First-principles data

optB88-vdW run on PbSnSe2 (lead tin selenide) (R-3m), (11-20) slab, 6.4 Å film finished: work function = 4.31 eV
r2SCAN+SOC run on intermetallic LaAg3Al(100) surface (I4mm), 8.6 Å film finished: work function = 3.56 eV
HSE06 run on Mg4Rh2PtAu (R-3m), (10-10) surface, 3.8 Å film finished: work function = 3.74 eV
r2SCAN run on Ni5Ge (Cmmm), (010) surface, 15.5 Å film (remark: doubtful) finished: work function = 4.90 eV
PBEsol run on intermetallic AuCuZn2(100) surface (Pmmn), 8.8 Å film finished: work function = 4.81 eV
r2SCAN+rVV10 run on intermetallic Zr5Ru4Ni(110) surface (P4/mmm), 6.8 Å film finished: work function = 4.31 eV
HSE06 run on intermetallic TaPd2(001) surface (I4/mmm), 12.5 Å film finished: work function = 5.26 eV
HSE06 run on Nb4Mn5Al (P4/mmm), (110) surface, 4.3 Å film (remark: doubtful) finished: work function = 4.33 eV
PBEsol run on intermetallic CoPd2(001) surface (I4/mmm), 16.6 Å film finished: work function = 4.97 eV
r2SCAN+rVV10 run on MgNiSi (magnesium nickel silicide) (P4/nmm), (100) slab, 7.7 Å film finished: work function = 4.44 eV
PBEsol run on intermetallic Fe4Co3Pd(110) surface (I41/amd), 4.1 Å film finished: work function = 4.88 eV
BLYP run on Sc8InS4 (I4/m), (101) surface, 6.9 Å film finished: work function = 2.24 eV